Formula & Case & Method & Remark & ²⁹Si Fermi contact term [MHz] & Axial component b of the ²⁹Si hyperfine tensor (A∥ = a + 2b) [MHz] \\
\hline
silicon & Zn_{Si}-V_{Si} pair, charge -1, spin 1/2, about Cs symmetry, nucleus: Si with 3 Si at 2.36 to 2.40 Å and 1 Zn at 2.72 Å, 4.13 Å from the atom with the most spin, mean of 2 alike & PBEsol on HSE06 geometries & rough, as it's sensitive to the k-mesh; the isotropic part lacks core polarization & -51.0 & -3.72 \\